Calculated properties

| Compound | System | Method | Tensile stress at 0% strain [GPa] | Tensile stress at 3% strain [GPa] | Tensile stress at 6% strain [GPa] | Tensile stress at 9% strain [GPa] | Tensile stress at 12% strain [GPa] | Tensile stress at 15% strain [GPa] |
|---|---|---|---|---|---|---|---|---|
| fcc Cu Σ5(310)[001] symmetric tilt grain boundary with substitutional Sc | one Sc atom per 0.20 nm² of boundary, pulled along its normal at 0 K with the lateral lattice held, 40-site bicrystal 3.6 Å across at its narrowest with boundaries 12 Å apart, strain counted from the clean bicrystal's length, tension positive | PBEsol | -3.5 | 2.2 | 7.0 | 11.1 | 14.5 | 16.9 |